Relaxed structures from a DFT study of interstitial H in amorphous In-Al oxide (In:Al = 2:1)

They can include metastable forms and reference structures, such as a clean host or a free molecule. Learned potentials proposed many of the starting structures, and made any amorphous part.

A periodic cell (Al20HIn40O90, charge -1), relaxed in r2SCAN:
151
Lattice="12.4821 0 0 0 12.4821 0 0 0 12.4821" pbc="T T T"
O 4.898 6.838 0.22
In 10.363 11.4 0.208
O 0.215 9.125 0.312
O 8.186 11.711 0.394
In 0.666 4.113 0.522
O 2.94 8.505 0.477
O 7.547 5.811 0.615
In 4.655 11.666 0.653
O 5.229 4.024 0.785
In 8.272 7.788 0.848
O 12.416 11.916 0.842
O 5.327 9.672 0.903
In 1.592 10.625 0.867
O 7.531 2.232 0.996
O 12.129 2.326 0.98
Al 5.801 2.397 1.03
O 2.426 3.085 1.082
O 10.279 7.227 1.108
O 9.992 0.841 1.232
Al 11.178 8.784 1.179
In 8.734 4.176 1.408
O 12.36 5.32 1.913
O 3.133 11.329 2.032
In 8.066 0.451 2.127
In 3.509 7.205 2.059
O 10.735 10.304 2.186
Al 11.131 1.896 2.373
O 7.966 9.016 2.444
O 5.014 1.904 2.516
Al 11.059 6.372 2.476
O 6.035 11.879 2.522
In 3.838 3.649 2.558
O 12.043 7.961 2.624
O 2.754 5.411 2.74
O 9.643 2.786 2.825
O 9.525 5.46 2.815
O 5.381 7.492 2.938
In 6.033 9.578 2.943
O 0.86 10.457 3.216
Al 11.769 11.329 3.288
O 11.683 0.573 3.42
O 5.825 4.499 3.519
O 12.172 3.111 3.636
Al 0.79 8.72 3.576
In 0.908 4.833 3.714
O 2.516 8.34 3.675
Al 5.526 0.608 3.768
In 9.272 9.908 3.815
O 8.659 11.898 3.775
O 7.056 1.721 3.988
Al 5.757 6.197 4.033
In 2.957 10.918 4.032
O 3.852 0.308 4.307
O 11.553 5.957 4.271
In 10.196 4.173 4.352
O 3.01 3.014 4.51
Al 6.763 3.372 4.528
O 4.778 9.876 4.685
O 11.014 10.696 4.797
O 9.764 8.018 4.857
O 7.203 6.398 4.952
O 7.431 9.295 5.019
In 12.12 1.76 5.247
O 4.449 6.317 5.216
O 0.157 8.425 5.195
Al 2.923 1.411 5.256
O 8.291 3.863 5.322
Al 11.275 7.312 5.332
In 8.353 0.607 5.434
O 1.363 0.615 5.527
O 1.711 5.282 5.535
Al 8.146 7.757 5.461
O 6.16 0.026 5.563
In 3.714 8.23 5.643
In 3.708 4.498 5.853
O 5.741 3.455 6.015
O 2.28 10.313 5.967
O 10.393 0.963 6.103
O 11.153 3.554 6.125
In 6.5 10.589 6.333
Al 0.98 9.236 6.501
In 10.674 11.383 6.707
In 7.281 5.115 6.76
O 8.529 11.351 6.786
O 3.65 1.286 6.877
O 11.419 6.691 6.956
O 8.232 7.257 7.139
In 5.786 1.572 7.177
In 0.903 5.924 7.244
O 1.881 7.856 7.162
O 7.983 1.618 7.309
In 9.688 2.864 7.425
O 0.009 10.359 7.415
O 4.557 8.457 7.547
In 1.843 11.994 7.452
O 3.153 4.275 7.784
O 5.826 5.859 8.008
O 1.108 1.464 8.126
O 8.657 4.577 8.239
O 6.7 9.779 8.264
In 9.915 6.754 8.403
In 6.505 7.739 8.494
In 2.949 2.359 8.606
O 10.515 12.165 8.626
O 6.098 12.395 8.553
In 8.354 12.306 8.772
O 5.264 2.685 8.949
O 3.135 11.025 8.919
O 0.551 5.139 9.046
In 3.076 8.171 9.008
O 10.948 2.813 9.105
O 10.554 8.662 9.065
In 11.982 0.984 9.414
In 4.68 4.773 9.356
In 5.116 10.62 9.376
O 0.83 11.763 9.544
In 12.141 9.987 9.553
O 3.071 6.217 9.748
Al 11.657 4.259 9.835
O 8.162 7.116 9.808
O 1.254 8.64 9.948
O 10.454 5.52 10.024
O 3.552 0.906 10.1
In 5.781 1.123 10.331
O 7.888 1.304 10.322
Al 1.809 5.011 10.349
O 8.383 10.868 10.297
O 3.026 3.68 10.418
In 8.366 5.003 10.391
O 4.649 8.773 10.428
Al 2.372 12.042 10.407
In 9.107 8.934 10.487
O 6.264 4.947 10.807
H 11.278 10.704 10.938
O 0.357 3.703 11.001
O 5.808 11.491 11.243
O 11.041 0.792 11.315
O 1.392 0.93 11.46
Al 7.338 10.72 11.725
In 1.358 7.764 11.795
O 7.35 8.927 11.817
O 2.944 11.168 11.819
In 9.17 1.705 11.864
In 3.027 2.159 11.852
O 9.258 3.779 11.899
O 1.516 5.787 11.934
Al 4.661 8.516 12.201
Al 12.438 0.952 12.44
O 4.982 1.334 12.357
O 9.977 9.351 12.379
Al 5.915 5.444 12.475

A periodic cell (Al20HIn40O90, charge -1), relaxed in HSE06:
151
Lattice="12.4821 0 0 0 12.4821 0 0 0 12.4821" pbc="T T T"
Al 5.921 5.434 0.003
O 4.905 6.825 0.229
In 10.377 11.422 0.226
O 0.244 9.131 0.343
O 8.205 11.698 0.386
In 0.672 4.13 0.504
O 2.947 8.474 0.496
O 7.531 5.805 0.669
In 4.65 11.646 0.652
O 5.233 4.011 0.788
O 12.415 11.934 0.811
In 8.256 7.764 0.898
O 5.327 9.659 0.901
In 1.581 10.658 0.872
O 7.526 2.217 1.006
O 12.13 2.342 0.964
Al 5.798 2.384 1.04
O 2.428 3.105 1.065
O 10.27 7.266 1.116
O 9.983 0.853 1.218
Al 11.187 8.811 1.188
In 8.733 4.171 1.395
O 12.376 5.339 1.899
O 3.136 11.294 2.038
In 8.056 0.433 2.108
In 3.496 7.194 2.078
O 10.734 10.319 2.204
Al 11.135 1.904 2.355
O 5.007 1.904 2.523
Al 11.067 6.381 2.46
O 7.941 9.015 2.466
O 6.026 11.877 2.518
In 3.831 3.643 2.556
O 12.038 7.973 2.63
O 2.747 5.401 2.748
O 9.655 2.802 2.799
O 9.547 5.456 2.781
In 6.006 9.565 2.94
O 5.356 7.483 2.954
O 0.851 10.473 3.238
Al 11.754 11.33 3.321
O 11.684 0.576 3.401
O 5.8 4.496 3.532
O 12.178 3.118 3.621
Al 0.78 8.734 3.582
In 0.896 4.846 3.712
O 2.493 8.325 3.692
Al 5.524 0.606 3.768
In 9.253 9.92 3.815
O 8.645 11.908 3.766
O 7.045 1.716 3.999
Al 5.73 6.186 4.048
In 2.957 10.919 4.04
O 3.849 0.302 4.313
In 10.181 4.177 4.327
O 11.549 5.965 4.259
O 3.042 3.009 4.515
Al 6.744 3.366 4.529
O 4.75 9.854 4.668
O 9.742 8.021 4.829
O 10.983 10.706 4.813
O 7.167 6.412 4.971
O 7.427 9.305 5.037
In 12.109 1.768 5.217
O 4.415 6.302 5.219
O 0.137 8.443 5.197
Al 2.934 1.416 5.268
O 8.275 3.889 5.28
Al 11.256 7.329 5.305
In 8.35 0.608 5.429
O 1.358 0.668 5.55
Al 8.134 7.759 5.455
O 6.162 0.019 5.573
O 1.675 5.222 5.561
In 3.708 8.219 5.642
In 3.694 4.486 5.859
O 5.751 3.449 6.03
O 2.255 10.353 5.977
O 10.393 0.956 6.067
O 11.114 3.538 6.086
In 6.53 10.609 6.342
Al 0.965 9.26 6.498
In 7.28 5.095 6.748
In 10.671 11.405 6.719
O 8.533 11.363 6.801
O 3.667 1.277 6.884
O 11.387 6.704 6.928
O 8.246 7.26 7.129
In 5.8 1.572 7.194
In 0.857 5.967 7.216
O 1.855 7.872 7.157
O 7.993 1.619 7.295
In 9.698 2.852 7.422
O 12.462 10.356 7.424
O 4.532 8.383 7.544
In 1.869 12.013 7.462
O 3.223 4.239 7.793
O 5.874 5.843 8.037
O 1.15 1.446 8.17
O 8.64 4.543 8.222
O 6.63 9.765 8.238
In 9.916 6.779 8.4
In 6.526 7.731 8.465
In 2.978 2.35 8.618
O 10.497 12.228 8.608
O 6.113 12.395 8.573
In 8.355 12.308 8.788
O 3.158 11.063 8.923
O 5.293 2.667 8.973
O 0.572 5.144 9.01
In 3.088 8.127 9.012
O 10.989 2.812 9.066
O 10.586 8.633 9.111
In 11.996 0.975 9.412
In 4.702 4.757 9.36
In 5.113 10.622 9.403
O 0.842 11.753 9.543
In 12.181 9.963 9.558
O 3.097 6.191 9.742
Al 11.677 4.264 9.796
O 8.176 7.127 9.795
O 10.45 5.5 9.973
O 1.287 8.628 9.962
O 3.568 0.913 10.121
In 5.79 1.11 10.348
O 7.892 1.274 10.347
Al 1.817 5.01 10.332
In 8.361 4.997 10.344
O 8.356 10.822 10.268
O 3.03 3.675 10.419
O 4.628 8.782 10.447
Al 2.378 12.057 10.406
In 9.143 8.925 10.522
O 6.281 4.95 10.818
H 11.284 10.714 10.884
O 0.357 3.732 10.986
O 11.042 0.811 11.305
O 5.819 11.472 11.261
O 1.397 0.951 11.452
Al 7.354 10.7 11.726
In 1.366 7.774 11.812
O 2.931 11.19 11.833
In 9.177 1.718 11.861
In 3.036 2.165 11.852
O 9.215 3.785 11.882
O 1.502 5.803 11.904
O 7.409 8.912 11.855
Al 4.647 8.497 12.212
Al 12.438 0.973 12.421
O 4.981 1.322 12.367
O 10.039 9.396 12.372

A periodic cell (Al20HIn40O90, charge -1), relaxed in r2SCAN:
151
Lattice="12.4821 0 0 0 12.4821 0 0 0 12.4821" pbc="T T T"
Al 12.424 0.923 0.046
In 10.087 11.456 0.102
O 5.025 6.829 0.152
O 3.152 8.529 0.443
In 0.664 4.149 0.507
O 7.499 5.669 0.626
O 0.515 9.026 0.552
In 4.684 11.684 0.583
O 5.151 3.99 0.726
O 5.643 9.75 0.681
O 8.04 11.522 0.741
In 1.617 10.755 0.788
O 12.046 2.385 0.929
O 10.327 7.415 0.903
O 7.518 2.273 0.979
Al 5.788 2.399 1.037
In 8.248 7.531 1.045
Al 11.288 8.921 1.009
O 2.385 3.079 1.11
O 12.426 11.989 1.099
O 9.901 0.887 1.235
In 8.72 4.152 1.396
O 12.378 5.454 1.851
O 10.657 10.359 1.998
O 3.205 11.296 1.956
In 3.511 7.253 2.084
In 8.032 0.521 2.235
Al 11.097 2.003 2.36
Al 11.055 6.509 2.36
O 5.002 1.935 2.53
In 3.817 3.68 2.548
O 8.032 8.892 2.524
O 5.974 11.871 2.569
O 2.744 5.447 2.715
O 9.511 5.625 2.66
O 11.875 8.1 2.676
O 9.623 2.894 2.821
O 5.421 7.532 2.873
In 6.134 9.639 2.906
Al 11.793 11.448 3.016
O 0.865 10.526 3.181
O 11.589 0.666 3.401
O 5.84 4.537 3.496
Al 0.727 8.797 3.545
O 12.139 3.196 3.597
O 2.444 8.35 3.624
In 0.881 4.917 3.687
Al 5.481 0.635 3.775
In 9.356 9.917 3.774
O 8.631 11.868 3.827
In 2.93 10.914 3.927
O 7.079 1.715 3.951
Al 5.786 6.242 3.998
O 11.507 6.024 4.23
O 3.783 0.317 4.289
In 10.16 4.309 4.317
O 3.045 3.048 4.506
Al 6.764 3.367 4.489
O 4.707 9.848 4.537
O 11.08 10.765 4.662
O 7.209 6.494 4.94
O 9.741 8.119 4.988
O 7.36 9.4 5.028
Al 2.903 1.46 5.245
In 12.014 1.772 5.197
O 8.271 3.95 5.24
O 4.459 6.354 5.179
O 0.17 8.463 5.205
Al 11.266 7.371 5.326
O 6.112 0.095 5.538
O 1.719 5.308 5.518
Al 8.088 7.878 5.519
In 8.327 0.423 5.556
O 1.316 0.777 5.603
In 3.729 8.249 5.633
In 3.732 4.525 5.844
O 2.325 10.311 5.9
O 5.753 3.439 5.989
O 11.073 3.54 6.074
O 10.416 0.87 6.225
In 6.052 10.553 6.213
Al 1.026 9.258 6.497
In 7.28 5.151 6.71
In 10.708 11.264 6.695
O 3.633 1.198 6.876
O 11.447 6.725 6.946
O 8.533 11.196 6.976
O 1.994 7.884 7.126
In 5.818 1.557 7.174
In 0.923 5.967 7.229
O 8.187 7.287 7.185
O 7.998 1.56 7.326
In 2.048 11.964 7.292
In 9.692 2.809 7.433
O 0.121 10.388 7.472
O 4.747 8.68 7.585
O 3.185 4.148 7.755
O 5.77 5.854 7.946
H 7.718 9.879 8.124
O 8.625 4.522 8.191
In 9.918 6.738 8.384
O 1.299 1.007 8.539
O 6.172 12.335 8.579
In 3.003 2.267 8.652
In 6.521 7.623 8.678
O 10.562 11.877 8.739
O 5.281 2.608 8.946
O 7.24 9.581 8.932
O 3.016 10.994 8.949
In 8.419 12.237 8.93
O 0.631 5.03 8.966
In 3.139 8.165 9.002
O 10.512 8.699 8.994
O 11.049 2.656 9.068
In 4.701 4.699 9.309
In 5.111 10.612 9.283
In 11.948 0.75 9.496
In 12.117 9.824 9.614
O 3.116 6.186 9.675
Al 11.735 4.154 9.753
O 10.519 5.4 9.88
O 8.251 7.019 9.868
O 1.261 8.483 9.934
O 3.579 0.856 10.17
O 7.93 1.356 10.326
In 8.419 4.931 10.34
Al 1.846 4.981 10.321
O 0.567 11.48 10.252
In 5.811 1.062 10.356
O 3.067 3.651 10.413
O 4.827 8.714 10.367
Al 2.284 12.035 10.417
In 9.105 8.988 10.471
O 6.295 4.884 10.746
O 8.591 11.043 10.756
O 0.409 3.711 10.984
O 5.87 11.448 11.188
O 11.015 0.682 11.404
O 1.411 0.92 11.593
In 1.543 7.754 11.826
O 10.768 9.623 11.805
O 3.011 11.148 11.774
In 9.191 1.781 11.871
In 3.045 2.16 11.885
O 9.342 3.823 11.893
O 1.611 5.767 11.912
O 7.694 8.827 11.976
Al 7.227 10.569 12.005
Al 4.798 8.493 12.159
O 5.01 1.305 12.377
Al 5.898 5.367 12.403

A periodic cell (Al20HIn40O90, charge -1), relaxed in HSE06:
151
Lattice="12.4821 0 0 0 12.4821 0 0 0 12.4821" pbc="T T T"
O 5.042 6.835 0.132
In 10.241 11.514 0.215
In 0.683 4.159 0.495
O 3.08 8.447 0.46
O 0.454 9.067 0.532
In 4.663 11.632 0.57
O 8.121 11.652 0.602
O 5.187 3.999 0.749
O 7.517 5.717 0.653
In 1.56 10.796 0.747
O 5.464 9.684 0.809
O 12.087 2.4 0.937
O 12.365 11.995 0.941
O 7.524 2.281 0.994
Al 5.794 2.395 1.048
O 10.277 7.425 0.957
In 8.201 7.618 0.988
O 2.412 3.098 1.081
Al 11.245 8.929 1.071
O 9.927 0.926 1.254
In 8.743 4.177 1.385
O 12.375 5.447 1.842
O 3.129 11.349 1.934
In 3.498 7.247 2.113
O 10.661 10.364 2.109
In 8.032 0.52 2.215
Al 11.126 1.987 2.352
Al 11.045 6.494 2.365
O 5.002 1.941 2.54
In 3.823 3.68 2.543
O 7.984 8.939 2.495
O 5.996 11.872 2.554
O 2.731 5.433 2.72
O 9.53 5.593 2.685
O 11.892 8.076 2.666
O 9.668 2.909 2.796
O 5.394 7.483 2.9
In 6.071 9.6 2.887
O 0.825 10.534 3.218
Al 11.727 11.394 3.208
O 11.635 0.642 3.397
O 5.809 4.527 3.529
Al 0.725 8.793 3.536
O 12.182 3.179 3.591
O 2.429 8.354 3.618
In 0.874 4.923 3.684
Al 5.496 0.631 3.764
In 9.264 9.919 3.823
O 8.678 11.905 3.803
O 7.102 1.722 3.916
In 2.928 10.888 3.892
Al 5.749 6.219 4.041
O 11.518 6.02 4.233
O 3.795 0.283 4.29
In 10.164 4.294 4.299
O 3.089 3.03 4.508
Al 6.758 3.353 4.484
O 4.675 9.807 4.505
O 11.014 10.737 4.755
O 9.71 8.088 4.945
O 7.152 6.496 5.005
O 7.367 9.411 5.045
Al 2.934 1.447 5.238
In 12.044 1.791 5.181
O 8.269 3.956 5.207
O 4.408 6.335 5.202
O 0.153 8.464 5.19
Al 11.246 7.379 5.302
O 6.137 0.135 5.519
In 8.327 0.431 5.537
O 1.688 5.235 5.541
Al 8.069 7.874 5.53
O 1.337 0.812 5.635
In 3.759 8.245 5.698
In 3.719 4.498 5.857
O 2.316 10.321 5.886
O 5.775 3.413 5.999
O 11.079 3.549 6.042
O 10.425 0.904 6.163
In 5.992 10.587 6.233
Al 1.022 9.262 6.47
In 7.309 5.095 6.707
In 10.706 11.326 6.728
O 3.657 1.179 6.874
O 11.423 6.753 6.933
O 8.571 11.247 6.971
O 1.96 7.888 7.124
In 5.845 1.551 7.189
In 0.881 5.993 7.195
O 8.226 7.285 7.19
O 8.031 1.58 7.308
In 2.141 11.972 7.265
In 9.739 2.802 7.415
O 0.101 10.365 7.453
O 4.685 8.42 7.65
O 3.236 4.098 7.764
O 5.861 5.766 7.995
O 8.654 4.489 8.183
H 7.624 9.872 8.171
In 9.938 6.762 8.405
O 1.379 0.925 8.6
In 6.555 7.574 8.622
O 6.197 12.377 8.618
In 3.044 2.241 8.665
O 10.579 12.005 8.695
O 0.655 5.054 8.94
O 3.023 11.014 8.933
In 8.431 12.313 8.878
O 5.3 2.59 8.959
O 11.132 2.673 9
O 7.178 9.52 8.964
In 3.144 8.076 9.05
O 10.574 8.681 9.082
In 5.123 10.591 9.211
In 4.729 4.661 9.332
In 11.989 0.773 9.507
In 12.216 9.801 9.53
Al 11.764 4.17 9.72
O 3.156 6.117 9.687
O 10.53 5.392 9.856
O 8.279 7.024 9.877
O 1.28 8.439 9.954
O 3.61 0.853 10.187
O 7.917 1.362 10.345
In 8.427 4.921 10.315
Al 1.86 4.962 10.31
O 0.547 11.459 10.27
In 5.814 1.048 10.377
O 3.069 3.62 10.416
O 4.713 8.777 10.404
Al 2.273 12.058 10.37
In 9.126 9.002 10.495
O 8.619 11.054 10.583
O 6.324 4.873 10.769
O 0.411 3.731 10.969
O 5.863 11.429 11.199
O 10.995 0.763 11.376
O 1.39 0.976 11.514
Al 7.362 10.714 11.833
O 2.965 11.192 11.769
In 9.154 1.769 11.895
In 3.059 2.138 11.885
O 9.305 3.815 11.882
O 1.589 5.771 11.886
In 1.462 7.744 11.868
O 10.634 9.635 11.94
O 7.645 8.941 11.954
Al 4.729 8.49 12.175
O 5.015 1.294 12.396
Al 5.925 5.38 12.419
Al 12.42 0.984 12.465
